{"compound": "Bi1 Fe1 Mn1 O6 Sr1", "space_group": "R3", "method": "PBEsol+U, on the structure from r2SCAN+U, of the electrons alone, at long wavelengths", "refractive index anisotropy (Δn)": 0.015, "refr. index": 3.085}
{"compound": "Hf2 Lu2 O7", "space_group": "C2/m", "method": "Boltzmann equation in the hybrid HSE06", "off-diagonal fraction κOD/κL at 300 K from phonon Boltzmann transport at the HSE06 level [%]": 5.64, "max/min LTC anisotropy at 300 K (DFT-HSE06 + BTE)": 1.09, "smallest principal value of the lattice thermal conductivity tensor at 300 K (HSE06) [W m-1 K-1]": 5.33, "average fractional linewidth Γ/ω at T = 300 K from the HSE06 phonon BTE [%]": 3.08, "mean phonon thermal conductivity at 300 K from Boltzmann transport with the HSE06 hybrid functional [W m-1 K-1]": 5.51}
{"compound": "Li4 Mg1", "space_group": "R-3m", "method": "DFT-r2SCAN", "ħω_p (r²SCAN) [eV]": 6.28, "line resistivity at 8 nm linewidth and 300 K (square cross-section, r2SCAN) [μΩ-cm]": 20.3, "phonon-limited electrical resistivity at 77 K from the Ziman formula [μΩ-cm]": 1.17, "Drude mean free time of electrons at 300 K from the r2SCAN functional [fs]": 13.4, "temperature coefficient of the phonon-limited resistivity at 300 K in r2SCAN [% per K]": 0.380, "resistivity anisotropy ρ_max/ρ_min (r2SCAN)": 1.06}
{"compound": "Bi1 P1 Sc2", "space_group": "P6_3/mmc", "method": "r2SCAN+rVV10", "mean atomic volume [A^3/atom]": 22.4}
{"compound": "Sc3Cu4Ge4", "space_group": "Immm", "method": "DFT-r2SCAN", "λ⟨ω²⟩ (r2SCAN) [meV²]": 72, "ω_log (r2SCAN) [meV]": 16.2}
{"compound": "Ga1 N1 Zr3", "space_group": "Cmcm", "method": "DFT-r2SCAN", "ΔEf [eV/atom]": -1.19}
{"compound": "Mg1 Ni6 Y12", "space_group": "Im-3", "method": "DFT-r2SCAN", "mean atomic volume [A^3/atom]": 24.6}
{"compound": "Bi2 Ni1 O6", "space_group": "P4_2/mnm", "method": "Boltzmann equation in r2SCAN+U", "remark": "without scattering by spins", "ratio of maximum to minimum directional lattice thermal conductivity at 300 K from the Boltzmann transport equation with r2SCAN+U": 1.05, "κ_lat along the lowest-conductivity axis (T = 300 K, BTE, r²SCAN+U) [W m-1 K-1]": 10.69, "r2SCAN+U direction-averaged lattice thermal conductivity κL at 300 K [W m-1 K-1]": 10.86}
{"compound": "Cu1 In3 P2 Se2(001) surface", "space_group": "P-4m2", "method": "DFT-r2SCAN", "VBM depth below vacuum [eV]": 6.13}
{"compound": "As1 O4 Pr1", "space_group": "I4_1/amd", "method": "DFT-HSE06", "remark": "4f levels left out", "calculated bandgap energy [eV]": 6.07}
{"compound": "RbNiCrF6", "space_group": "Imma", "method": "r2SCAN+U", "remark": "the magnetic order is undecided", "largest atom-resolved magnetic moment [μ_B]": 2.38, "volume magnetization μ0M [T]": 0.09, "energy gain of the FM state over the most stable alternative spin configuration [meV per magnetic atom]": -7}
{"compound": "Ag4 Pt1", "space_group": "R-3m", "method": "r2SCAN, with independent particles", "k (film, λ = 193 nm)": 1.37, "193 nm refractive index (RI) of the film": 1.22}
{"compound": "AgIn3As2Se2", "space_group": "P-4m2", "method": "HSE06 with spin-orbit coupling", "HSE06 band gap including spin–orbit coupling [eV]": 0.40, "E_inv (HSE06, negative for inverted bands) [eV]": 0.49}
{"compound": "schiavinatoite (NbBO4)", "method": "DD-RSH-CAM with spin-orbit coupling", "offset of the lowest direct gap above the band gap calculated with DD-RSH-CAM [eV]": 0.03}
{"compound": "Ag1 Al1 Cd1 Te3", "space_group": "Cm", "method": "r2SCAN+rVV10", "κL along the highest-κ direction at 300 K (r2SCAN, BTE) [W m-1 K-1]": 2.04}
{"compound": "monoclinic AlNbO4", "space_group": "C2/m", "method": "DFT-r2SCAN", "high-frequency dielectric constant": 3.90, "frequency of the softest optical mode at the Brillouin-zone center [cm^-1]": 125, "wavenumber of the highest vibrational mode at the Brillouin zone center with TO–LO splitting [cm^-1]": 1041}